DFT results

Calculations on HfNb2P in Cmcm with WC yield a density of electronic states g(E) within roughly 0.2 eV on either side of the Fermi level of 0.456 states/eV per atom. Calculations on Co3CuAl4 in P4/mmm (+2.4% uniaxial strain along [100]) with LDA (VWN) yield a density of electronic states g(E) within roughly 0.2 eV on either side of the Fermi level of 0.442 states/eV per atom. Calculations on W6InSn in No. 200 with HSEsol yield a density of electronic states g(E) within roughly 0.2 eV on either side of the Fermi level of 0.422 states/eV per atom. With GGA-PBEsol, we obtain for TiCo3 in No. 225 a density of electronic states g(E) within roughly 0.2 eV on either side of the Fermi level of 2.271 states/eV per atom, a mean Fermi velocity ⟨v_F⟩ of 1.224 10⁵ m/s, a spin polarisation near the Fermi level of -70.53 % and a highest spin magnetic moment among all atomic sites of 1.454 μ_B. With rMS-RPBEl, we obtain for UPtP2 in No. 129 a density of electronic states g(E) within roughly 0.2 eV on either side of the Fermi level of 1.133 states/eV per atom, a spin polarisation near the Fermi level of 55.48 % and a highest spin magnetic moment among all atomic sites of 0.682 μ_B. With r²SCAN, we obtain for Ba2FeBiO6 in No. 225 (remark: not the ground state) a density of electronic states g(E) within roughly 0.2 eV on either side of the Fermi level of 0.131 states/eV per atom, a spin polarisation near the Fermi level of 41.87 % and a highest spin magnetic moment among all atomic sites of 2.991 μ_B. Calculations on TiPt2Al5 in I4/mmm (-1.2% uniaxial strain along [100]) with HSE yield a density of electronic states g(E) within roughly 0.2 eV on either side of the Fermi level of 0.265 states/eV per atom, a strain energy of 1.210 meV per atom and a uniaxial normal stress (compression negative) of -2.126 GPa. Calculations on Cu2GeS3 in Imm2 (at 10 GPa) with GGA-PBEsol yield a density of electronic states g(E) within roughly 0.2 eV on either side of the Fermi level of 0.064 states/eV per atom.